DFT results

## gaseous SeMe(NHMe)⁺, doublet, cation of: methyl(methylamido)selenium
ωB97X-D3(BJ) results
zero-point energy: 2.510 eV

## ceria (CeO₂), interstitial ruthenium atom
DD-RSH-CAM results
remark: a lower state may be missing; this method missed its lab check on levels
zero-phonon line for hole capture in charge state +2: 2.64 eV
E_rel (h⁺ capture at q = +2): 0.78 eV
average phonon energy for hole capture in charge state +2: 62 meV
HR factor S, lower limit (h⁺ capture, charge state +2): 12.5
classical barrier ΔEb for non-radiative hole capture in the +2 charge state: 1.11 eV
vertical emission energy for radiative hole capture by the +2 state: 1.86 eV